1. the reaction Rh(Me-amd)(CO)2(g) → Rh(s) + CH3NCCH2(g) + HCN(g) + 2 CO(g) + 3/2 H2(g), Me-amd: N,N'-dimethylacetamidinate: ωB97M-V with measured sublimation enthalpies (remark: this method missed its lab check) reaction enthalpy at 298 K 2.99 eV